With transition-state theory on r2SCAN+rVV10, we obtain for an isolated W adatom on one Re layer pseudomorphic with Ru(0001) (remark: not checked against measurements; the added element's arrangement is assumed) a single-path hopping rate in the most favorable direction at 25 °C of 5000 s⁻¹, a single-path hopping rate in the most favorable direction at 100 °C of 280000 s⁻¹, a single-path hopping rate in the most favorable direction at 250 °C of 2.7e+07 s⁻¹ and a single-path hopping rate in the most favorable direction at 400 °C of 3.4e+08 s⁻¹.

Calculations on an adsorbed Ru monomer on a pseudomorphic Cu double layer on Rh(111) with transition-state theory on PBEsol (remark: not checked against measurements; a lower route may have been missed; the added element's arrangement is assumed; the prefactor is assumed, and may be tenfold off) yield a single-path hopping rate in the most favorable direction at 25 °C of 1.6e+09 s⁻¹, a single-path hopping rate in the most favorable direction at 100 °C of 1.1e+10 s⁻¹, a single-path hopping rate in the most favorable direction at 250 °C of 9.9e+10 s⁻¹ and a single-path hopping rate in the most favorable direction at 400 °C of 3.6e+11 s⁻¹.

With transition-state theory on r2SCAN+rVV10, we obtain for a single copper adatom on copper (111) with indium on a quarter of the top-layer lattice sites (remark: not checked against measurements; the added element's arrangement is assumed) a single-path hopping rate in the most favorable direction at 25 °C of 15000 s⁻¹, a single-path hopping rate in the most favorable direction at 100 °C of 710000 s⁻¹, a single-path hopping rate in the most favorable direction at 250 °C of 5.6e+07 s⁻¹ and a single-path hopping rate in the most favorable direction at 400 °C of 6.3e+08 s⁻¹.

Calculations on a Cu adatom on Co(10-10) with transition-state theory on r2SCAN+rVV10 with RPBE's prefactor (remark: this method missed its lab check on barriers; only a scale, as the barrier is under 3 kT) yield a single-path hopping rate in the most favorable direction at 25 °C of 4e+11 s⁻¹, a single-path hopping rate in the most favorable direction at 100 °C of 6.2e+11 s⁻¹, a single-path hopping rate in the most favorable direction at 250 °C of 1e+12 s⁻¹ and a single-path hopping rate in the most favorable direction at 400 °C of 1.3e+12 s⁻¹.